Simulation summary

| Compound | Case | Functional | Remark | Result |
|---|---|---|---|---|
| free-standing (100) slab of polar orthorhombic (Pca21) HfO<sub>2</sub> with 4 cation layers | polar axis c, with 2 H2O taken up on each face per 25 Å² cell | r2SCAN+rVV10 | this method missed its lab check | surface energy (mean of both faces, relative to the crystal and free H2O at 0 K) 0.0 J/m²; energy change from the bare film (per H2O taken up, negative if favorable) -1.567 eV |
| free-standing (001) slab of polar orthorhombic (Pca21) ZrO<sub>2</sub> with 8 cation layers | polar axis c, with 2 H2O taken up on each face and 1 × (H⁺ taken off on the positive face and H⁺ added on the negative face) per 27 Å² cell | r2SCAN+rVV10 | not checked against measurements | surface energy (mean of both faces, relative to the crystal and free H2O at 0 K) -0.2 J/m²; energy relative to the bulk monoclinic (P21/c) phase and free H2O at 0 K -5.5 meV per cation; energy of the crystal that it was cut from relative to the bulk monoclinic (P21/c) phase 34.8 meV per cation |
| freestanding Hf<sub>0.5</sub>Zr<sub>0.5</sub>O<sub>2</sub> membrane with (-101) faces and 8 cation layers, derived from the monoclinic P21/c polymorph | Hf and Zr in alternate planes, with 3 × (O added as a peroxide) on each face per 35 Å² cell | r2SCAN+rVV10 | not checked against measurements | surface energy (mean of both faces, relative to the crystal and free O2 at 0 K) 2.3 J/m²; energy relative to the bulk monoclinic (P21/c) phase and free O2 at 0 K 631.5 meV per cation; energy change from the bare film (per O added as a peroxide, taking up O2, negative if favorable) 0.426 eV; magnitude of the difference between its faces' vacuum levels 0.00 eV; change in ionisation energy from the bare film (from the bulk band edge, mean of both faces) 1.77 eV |